* fourth transition state in the aqueous cleavage of the Si-N bond of Si(NH2)3-NH2 (a cluster model of silicon nitride) by acid hydrolysis with H3O⁺, 4 further explicit waters, etchant at 1 mol/L, associative path; at this point: Si-N breaks: B3LYP-D4/C-PCM Si–N(leaving group) distance 2.838 Å, modulus of the imaginary frequency ω_i 80 cm^-1
* amorphous indium zinc oxide with an atomic In:Zn ratio of 2:1, O atom (neighbours In at 2.07 Å (which has 5 O), In at 2.21 Å (5 O), In at 2.26 Å (6 O), In at 2.28 Å (6 O); 2.63 Å from the defect) at interstitial H (charge -1; as H on metal; nearest metals In at 1.8 Å, In at 1.9 Å, Zn at 2.9 Å, In at 3.0 Å and In at 3.2 Å): HSE06 ΔSCF on r2SCAN geometries (remark: not checked against measurements; a learned potential made the glass; usually not the lowest form at this charge; without the cell's charged background, about 0.2 eV higher per unit of positive charge) core-electron binding energy shift ΔCEBE of O 1s from the O mean in the defect-free film -0.16 eV
* otherwise adsorbate-free Ge(001)-2×1 at −1.5% in-plane strain, reaction SiH3* → SiH2* + H* (decomposition of an adsorbed fragment; the group's H moves to a surface Ge atom that is two bonds from its site, and its Si atom bonds to a surface Ge atom that is two bonds from its site) at the two atoms of one dimer (Ge-SiH3 and Ge-H), slab model with a 2.48 nm² lateral cell: rev-vdW-DF2//r2SCAN+rVV10 (remark: not checked against measurements; a state with two lone dangling bonds may have a lower, spin-polarized form) energy of the products relative to the reactants 0.46 eV
* alpha-cristobalite SiO₂ (101) surface carrying 4.9 × 10¹⁴ single silanols/cm², band of the O-H stretch of weakly hydrogen-bonded OH bonded to Si (the lower in wavenumber of 2 such; one mode per cell) at the reacting site before the step O-SiMe3* + ZrCl4 → O-ZrCl3* + SiMe3Cl (earlier: SiMe3(NMe2) binds at O-H and loses NMe2 as HNMe2), computational cell 1.6 nm² in area: r2SCAN+rVV10 (remark: such values missed their lab check in r2SCAN+rVV10; rough for a hydrogen-bonded group) anharmonic frequency (Morse estimate) 3499 cm^-1
* wurtzite GaN [P63mc], Li on Ga's site next to P on N's site, charge -2, atom: P with 3 Ga at 2.19 Å and 1 Li at 2.23 Å, part of the defect: HSE06 ΔSCF on r2SCAN geometries (remark: such values missed their lab check, which had only other elements) P 2p BE shift referenced to the phosphorus-on-gallium defect with charge +2 -7.76 eV
* a 5-atom In cluster on β-Si3N4(10-10) with 4.5 NH2 and 4.5 NH per nm², lowest form found, unreacted with the surface: r2SCAN+rVV10 (remark: this method missed its lab check; may include a change of the surface itself) energy to remove one atom from the cluster as an isolated adatom 0.82 eV
* Si₂₈B₆P₄O₇₅ glass (a borophosphosilicate with Si, B and P in the atomic proportions 14:3:2), reaction P-O + CH3OH → P-OCH3 + H-O of one molecule with one P-O bond, single bond site chosen for a low-lying transition state (P–O, 1.56 Å), P attacked with 4 O bonded, O leaving with 1 P and 1 Si bonded at 147° to the bond, at the transition state: r2SCAN+rVV10 (remark: the glass is a bond-switching model; the highest of 2 saddles; the H passes by way of another atom; a higher saddle may lie on the way) imaginary frequency (rest of the glass fixed) 1153 cm^-1, P–O distance for the scissile bond (attacked to departing atom) 1.62 Å, separation between the P under attack and the incoming molecule's O 1.98 Å, distance between the attacking molecule's oxygen and the transferring hydrogen 1.24 Å, internuclear distance r from the migrating H to the leaving-group O 3.27 Å
* amorphous InGaZnO₄ with 6.9 OH/nm², band of the Ga-O stretch of O bonded to Ga and Si (one mode per cell) at the reacting site before the step O-SiH2(NHtBu)* + H2O → O-SiH2(OH)* + tBuNH2 (earlier: SiH2(NHtBu)2 binds at O-H and loses NHtBu as tBuNH2), computational cell 1.2 nm² in area: DFT (PBEsol) (remark: such values missed their lab check in r2SCAN+rVV10; one small patch, and a learned potential made the glass) harmonic vibrational wavenumber ν̃ 517 cm^-1
* niobium disilicide [P6₂22], Mn_Nb: optB86b-vdW on r2SCAN geometries magnetic moment on the Mn atom 1.25 μB
* magnesium oxide [Fm-3m], Os_Mg, net spin moment: 0 μB for charge 0, 1 μB for charge -1: HSE06 hybrid DFT (remark: such values missed their lab check) Franck–Condon energy E_FC in final charge state 0, from the ground-state geometry of initial charge state -1 1.86 eV, Huang–Rhys factor on the q = 0 potential energy surface, starting from the q = -1 structure 30, effective phonon energy ħΩ in charge state 0, along the 0/-1 configuration coordinate 56 meV, effective phonon energy ħΩ in charge state -1, along the 0/-1 configuration coordinate 53 meV, FWHM at 0 K of the luminescence from hole capture by a centre of charge -1 0.77 eV
* gallium antimonide [F-43m], uniaxial tension along [100] superimposed on a constant hydrostatic tensile stress of 2 GPa, other stress components relaxed, stress and strain relative to the hydrostatic state: r2SCAN meta-GGA strain enthalpy at 1% tensile strain 0.6 meV/atom, strain enthalpy at 2.5% tensile strain 3.6 meV/atom, strain enthalpy at 5% tensile strain 14.3 meV/atom, strain enthalpy at 7.5% tensile strain 32.1 meV/atom, strain enthalpy at 10% tensile strain 56.7 meV/atom, strain enthalpy at 12.5% tensile strain 87.4 meV/atom
* heavily doped InGaZnO₄ (R3m) in which 1.4×10²¹ cerium atoms per cm³ replace 11.1% of the indium atoms, host crystal with unmixed Ga and Zn layers at its undoped r2SCAN lattice constants, regularly spaced neutral dopants, without spin-orbit effects: TASK on r2SCAN geometries (remark: the same calculation in HSE06 missed its lab check; dopant states pin the Fermi level, so the carrier count is an estimate) optical effective mass along the c axis (undoped host, rigid bands, same electron concentration) 0.366 mₑ, in-plane (⊥ c) electron optical mass for the rigid-band host at equal carrier concentration 0.357 mₑ
* clean rutile SnO₂(110) surface, etch step *OH + *OH → *O + H2O(g) (H2O forming from OH and a neighbouring OH; once the site has reacted with 2 HF), simulation box with 1.29 nm² in-plane area: rev-vdW-DF2//r2SCAN+rVV10 (remark: not checked against measurements; a better way to the gas may need less; sensitive to the slab's thickness; the initial surface may have a lower form) overall activation barrier including desorption (largest uphill energy difference from any state to a later one) 3.30 eV
* amorphous indium gallium oxide with an atomic In:Ga ratio of 1:5, O atom (bonded to 2 In and 2 Ga; 3.88 Å from the defect) at interstitial H (charge +1; as a hydroxyl; nearest metals Ga at 2.3 Å, Ga at 2.6 Å, Ga at 2.8 Å, Ga at 2.8 Å and Ga at 2.8 Å): LAK on r2SCAN geometries (remark: such values missed their lab check; a learned potential made the glass) oxygen-17 quadrupolar coupling C_Q 2.50 MHz
* clean Pt(111), C atom (in C2H6In; bonded to 3 H and In; one of 2 alike) of the adsorbed product of the step InMe3 → InMe2* + Me*, areal coverage of 0.94 per square nanometer: PBEsol ΔSCF on r2SCAN+rVV10 geometries (remark: its lab check passed, but had no case like this; the program warned about the relaxation's electronic state; the product may have lower forms) C 1s BE (vs. E_F, one-point calibration to experiment) 282.59 eV
* silicon-I, (S_Si–Au_Si) defect complex, charge +1, spin 1, about C3v symmetry, nucleus: Si with 4 Si at 2.35 to 2.36 Å, 5.9 Å from the atom with the most spin, mean of 3 alike: HSE06 hybrid DFT (remark: the ground state is unsure; the isotropic part lacks core polarization) isotropic ²⁹Si hyperfine parameter A_iso -5.78 MHz, ²⁹Si anisotropic hyperfine parameter b (with A∥ = a + 2b) -1.38 MHz
* Sn-doped AlAs (F-43m, 6.8×10²⁰ cm⁻³, 3.12% of Al sites substituted), periodically repeated neutral dopants, lattice constants fixed at the undoped r2SCAN values, no SOC: r2SCAN meta-GGA (remark: the same calculation in HSE06 missed its lab check; its carriers are neither clearly free nor bound) computed bandgap shift upon doping, measured between the host-like band edges -0.014 eV
* nickel monosilicide [Pnma], Ir_Si: RPBE on r2SCAN geometries (remark: not checked against measurements) Ir impurity formation energy, referenced to bulk Ir and bulk Si 1.94 eV
* monoclinic zirconia [P2₁/c], Mn_Zr, net spin moment: 1 μB for charge +2, 2 μB for charge +1: HISS (remark: the spin is unsure; may be a broken-symmetry spin state; the host also self-traps holes; such values missed their lab check) vertical optical transition energy for hole ionization at q = +2 2.24 eV
* bare Ta(110), ordered monolayer of the sulfonic acid C6H6O3S (R-SO3H → RSO3* + ½ H2, R = phenyl), 3.72 molecules per nm², 2 per cell: rev-vdW-DF2 (remark: this kind of calculation missed its lab check; such tilts were far too large; a ring has leant over, and binds through its carbons) average chain tilt angle with respect to the surface normal 79 °
* amorphous gallium zinc oxide with an atomic Ga:Zn ratio of 1:5, O atom (bonded to 4 Zn; 2.59 Å from the defect) at an O vacancy with one H 2.3 Å away (charge -1; as H on metal; the missing O was bonded to 1 Ga and 3 Zn; the metals nearest to the vacant site are Zn at 1.3 Å, Ga at 1.5 Å, Zn at 2.0 Å, Zn at 2.4 Å and Zn at 3.5 Å): r2SCAN meta-GGA (remark: such values missed their lab check; a learned potential made the glass; metals trap two of the electrons, and in HSE06 such forms are almost never as stable as charge +1) oxygen-17 quadrupolar coupling C_Q 2.98 MHz, asymmetry parameter of the nuclear quadrupole interaction 0.33
* Ge dangling bond with two Ge and one O back bonds near the Ge(001)/Al₂O₃ interface, 0.9 Å into the Ge from interface 1, the upper (001) face of Ge against Al2O3, total charge -1, reaction: Ge-H + H in a bond of the channel → bare Ge + H2: HSE06 + transition-state theory with a kT/h prefactor (remark: one path at one site in one model; the reactants have a lower arrangement; not checked against measurements) log10 of the ZPE-corrected forward rate constant in s⁻¹ at 125 °C 6.8, log10 of the ZPE-corrected forward rate constant in s⁻¹ at 400 °C 9.5
* cubic Y2O3 [Ia-3], Hf on Y's site, on the Y site with 6 O neighbours at a mean 2.28 Å, net spin 0 μB at charge +1 and 1 μB at charge 0, in a metastable form at charge +1: DD-r2SCAN (remark: from an extrapolated curve; such values missed their lab check) Franck–Condon energy E_FC in final charge state 0, from the ground-state geometry of initial charge state +1 1.38 eV, Huang–Rhys factor on the q = 0 potential energy surface, starting from the q = +1 structure 36
* O at an interstitial site in amorphous In-Zn oxide (In:Zn = 1:2 at. ratio), site average: DD-PBE0 (remark: a learned potential made the glass; not checked against measurements; it may sooner change its charge at most sites; a lower hop is often missed) lowest single-hop barrier (charge 0, the O-O bond passes to another pair of O) 1.49 eV
* vacancy-compensated Er-doped Hf₀.₅Zr₀.₅O₂ in the antipolar Pbca structure, 6.25% Er on cation sites, 1.56% V_O on O sites, epitaxially strained to the (001) plane of the polar phase at 0% biaxial strain, in its own lowest-energy orientation, single Hf₁₅Zr₁₅Er₂O₆₃ SQS: r2SCAN meta-GGA (remark: not checked against measurements) total energy relative to the ferroelectric orthorhombic (Pca2_1) film -7.8 meV per formula unit
* otherwise H-saturated 3C-SiC(001)-2×1 slab, reaction C2H4(g) → C2H4* (addition to dangling bonds; one C atom bonds to the bare site) at a bare Si atom, next to an H-covered Si atom, in-plane cell area 1.52 nm²: transition-state theory on RPBE//r2SCAN+rVV10 (remark: r2SCAN+rVV10 missed its lab check on barriers) log10 of the number of barrier crossings per second per free site from the gas at 1 Torr, 1100 °C 1.6, log10 of the number of barrier crossings per second per free site from the gas at 1 Torr, 1350 °C 1.9, log10 of the number of barrier crossings per second per free site from the gas at 1 Torr, 1600 °C 2.1
* gaseous SeOCl2, name: dichlorooxoselenium: binary-encounter-Bethe (BEB) theory on G0W0 levels//ωB97X-D3(BJ) (remark: this method missed its lab check) maximum total EI cross section 11.7 Å²
* amorphous HfO₂ with 6.7 OH groups/nm², C atom (bonded to 2 H and 2 C; one of 2 alike) of intact adsorbed butanal, areal coverage of 0.84 per square nanometer: HSE06 ΔSCF on r2SCAN+rVV10 geometries (remark: not checked against measurements; one small patch, and a learned potential made the glass; a bond of the surface opens) core-level C 1s binding-energy shift (relative to C bonded to 2 H and 2 C in gaseous butanal, a mean over 2 such atoms) -1.57 eV
* amorphous gallium zinc oxide with an atomic Ga:Zn ratio of 2:1, Ga atom (neighbours O at 1.85, 1.87, 1.91 and 2.20 Å; nearest metal Ga at 2.82 Å; 4.17 Å from the defect) at an O vacancy holding one H (charge 0; as H on metal; the missing O was bonded to 2 Ga and 1 Zn; nearest metals Ga at 1.6 Å, Zn at 1.8 Å, Ga at 3.0 Å, Zn at 3.3 Å and Ga at 3.4 Å): LAK on r2SCAN geometries (remark: not checked against measurements; a learned potential made the glass; the isotropic part lacks core polarization; this form is never the stable one in HSE06) isotropic ⁶⁹Ga hyperfine interaction A_iso 785 MHz, smallest-magnitude principal component of the ⁶⁹Ga HFC tensor 744 MHz, ⁶⁹Ga hyperfine coupling A_yy (intermediate-magnitude principal value) 747 MHz, ⁶⁹Ga hyperfine tensor eigenvalue of greatest magnitude 864 MHz
* diamond (carbon), (Sn_C–Mg_C) defect complex, charge -2, atom: C with 2 C at 1.42 Å, 1 Mg at 1.81 Å and 1 Sn at 2.04 Å, 1.7 Å from the defect: PBEsol ΔSCF on r2SCAN geometries (remark: such values missed their lab check; one k-point can split like atoms by about 0.3 eV) change in carbon 1s binding energy from its perfect-crystal value -6.56 eV
* an O vacancy near the interface of amorphous Al2O3 on β-Ga2O3(-201), 3.7 Å into the amorphous Al2O3 from interface 1, at a site bonded to 3 Al: r2SCAN meta-GGA (remark: one site in one model; one charge is only metastable; the same calculation in HSE06 missed its lab check) (+1/0) charge transition level above the VBM of β-Ga₂O₃ 3.28 eV
* SiO₂/GaN(1-100) interface with a nearby nitrogen vacancy, in GaN, 1.7 Å from interface 1, bonded to 4 Ga atoms: HSE06 hybrid DFT (remark: one site in one model; one charge is only metastable; the defect moves or rebonds away from this site; includes a wider rearrangement of the stack; this method missed its lab check; includes rebonding) total mass-weighted displacement, +1/-1 7.3 amu^½ Å